Al6N5Sb (space group Cm, no. 8); DFT (r2SCAN); mean distance from the Sb site to its 4 nearest neighbours 2.449 Å
InGaSbAs (space group Cm); DFT (r2SCAN); mean distance from the Sb site to its 4 nearest neighbours 2.712 Å